DFT results

(105) tetragonal Ag<sub>3</sub>InAl<sub>2</sub>Se<sub>6</sub> surface (space group I-4, #82), top layer Ag, then Se and Ag, from the bulk band edges
functional: HSE06
VBM depth below vacuum: 6.15 eV

cubic GaAs, As<sub>Ga</sub>–B<sub>Ga</sub> complex
functional: HSE06
transition level ε(2+/1+) measured from the VBM: 0.39 eV
transition level ε(2+/1+) measured down from the CBM: 0.96 eV
transition level ε(1+/0) measured from the VBM: 0.77 eV
transition level ε(1+/0) measured down from the CBM: 0.58 eV

(010) monoclinic TlGaI<sub>4</sub> surface (space group P2<sub>1</sub>/c, #14), top layer I (out of GaI), then I, I, Ga (out of GaI), I, Tl, Tl, I, GaI, I, I, I, I, GaI and I, from the bulk band edges
functional: HSE06
VBM depth below vacuum: 6.87 eV

(001) monoclinic ZrSeS<sub>2</sub> surface (space group P2<sub>1</sub>/m, #11), top layer 2 S, then Zr
functional: r²SCAN+rVV10
surface energy γ: 0.16 J/m^2

(110) alpha-SrSi<sub>2</sub> surface, top layer half a layer of Sr, then SrSi<sub>2</sub>
functional: r²SCAN
shift of the outer Sr atoms toward the vacuum, relative to the slab midplane: -0.32 Å

tetragonal ZrO<sub>2</sub> (space group P4<sub>2</sub>/nmc, #137), Co<sub>i</sub> defect
functional: DD-RSH-CAM
remark: further charges may be stable
ZPL position for hole capture by a center of charge +1: 4.80 eV
lattice reorganization energy λ (h⁺ capture, initial q = +1): 1.00 eV
⟨ħω⟩ (h⁺ capture, initial q = +1): 64 meV
lower-bound Huang-Rhys factor for capture of a hole by the defect with charge +1: 15.5
classical energy barrier for hole capture by multiphonon emission at charge +1: 3.64 eV
PL peak position for radiative hole capture by the +1 charge state: 3.81 eV

(31-1) monoclinic Sc<sub>2</sub>Ti<sub>2</sub>N<sub>3</sub> surface (space group C2/m, #12), top layer Ti, then Sc<sub>2</sub>N<sub>3</sub>
functional: r²SCAN
shift of the outer Ti atoms toward the vacuum, relative to the slab midplane: -0.16 Å

(010) orthorhombic Y<sub>3</sub>Co<sub>2</sub> surface (space group Pnnm, #58), top layer Y, then Co, Y, Y and Co
functional: r²SCAN
shift of the outer Y atoms toward the vacuum, relative to the slab midplane: -0.20 Å

monoclinic PtI<sub>3</sub> (space group C2/c, #15), Se<sub>I</sub> defect, Wyckoff position 8f (0.14, 0.1, 0.12)
functional: DD-RSH-CAM
transition level ε(0/1−) measured from the VBM: 0.65 eV
transition level ε(0/1−) measured down from the CBM: 0.32 eV

zincblende ZnSe (space group F-43m, #216), Hf<sub>Zn</sub> defect
functional: r²SCAN with HSE06 band edges
remark: further charges may be stable
number of unpaired electrons in the +2 charge state: 0.00
number of unpaired electrons in the +1 charge state: 1

zincblende Si<sub>0.5</sub>Ge<sub>0.5</sub>, C<sub>Si</sub>–F<sub>i</sub> complex, alloy with ordered site occupancy
functional: HSE06
remark: C_Si–F_i(-1) can rearrange into a lower defect; C_Si(0) can rearrange into a lower defect; F_i can rearrange into a lower defect
binding energy E<sub>b</sub> (> 0 is attractive) for Fermi energy at the conduction band edge: -0.18 eV

Mg2VN3 (space group Cmc21), Mo on V's site, in the growth that favours it most
functional: r²SCAN with HSE06 band edges
remark: further charges may be stable
defect formation energy at mid-gap: 0.10 eV

(0001) rhombohedral NaHoSe<sub>2</sub> surface (space group R-3m, #166), top layer half a layer of Na, then Se, from the bulk band edges
functional: HSE06
remark: 4f levels left out
electron affinity: 0.89 eV

monoclinic Cu<sub>2</sub>GeSe<sub>3</sub> (space group Cc, #9), Cu<sub>i</sub> defect
functional: r²SCAN with HSE06 band edges
transition level ε(1+/0) measured from the VBM: 0.45 eV
transition level ε(1+/0) measured down from the CBM: 0.01 eV

(001) monoclinic Li<sub>2</sub>SnS<sub>3</sub> surface (space group C2/c, #15), top layer half a layer of Li, then 3 S
functional: r²SCAN
shift of the outer Li atoms toward the vacuum, relative to the slab midplane: -0.63 Å

AlSiP (space group P3m1), Ge on P's site, site 1c at 2/3 1/3 0.42
functional: r²SCAN with HSE06 band edges
no-phonon line energy for electron trapping by the defect in charge state 0: 1.09 eV
lattice reorganization energy λ (e⁻ capture, initial q = 0): 0.14 eV
avg. phonon energy (e⁻ capture at q = 0): 47 meV
lower-bound estimate of the Huang–Rhys parameter S for electron trapping in charge state 0: 2.9
classical barrier height E<sub>b</sub> for radiationless electron capture at defect charge 0: 1.63 eV
peak emission energy E<sub>em</sub> for electron capture at charge 0 (if radiative): 0.95 eV